r2SCAN meta-GGA predicts that the (001) surface of β-PbO2 in P42/mnm (8.5 Å film) has an EA of 6.59 eV. HSE12 gives a (100)-oriented film of Rb2NiSb2 (about 7 Å thick (on the ordered crystal's own axes), with As for the outermost Sb) an EA of 0.96 eV. HISS predicts that the (110) surface of CaPtAs in Pmc21 (3.9 Å film) has an EA of 2.02 eV. HSE06 hybrid DFT predicts that the (11-20) surface of RbRuF6 in R-3m (3.9 Å film) has an EA of 5.69 eV. BEEF-vdW gives InPO4(100) in I-4 (5.2 Å film) an EA of 5.33 eV. optB88-vdW predicts that La2Pt2SbP(11-20) in P3m1 (8.8 Å film) has an EA of 3.90 eV. HSE06 hybrid DFT predicts that the (010) surface of RaS2 in C2/c (9.6 Å film) has an EA of 2.08 eV. HISS gives a sheet of InSbSe3 in Cmc21 (2 layers) an EA of 4.62 eV. mBEEF gives Na2ZrSe3(010) in C2/m (17.9 Å film) an EA of 4.64 eV. HSE12 predicts that the (11-20) surface of RbLiSnCl6 in P312 (13.0 Å film) has an EA of 4.39 eV. HSE06 hybrid DFT predicts that a (010)-oriented film of CaInBr3 (about 14 Å thick) has an EA of 2.65 eV. r2SCAN meta-GGA gives a (001)-oriented film of Pb2O3 (about 9 Å thick, with Ge for the outermost Pb) an EA of 5.46 eV.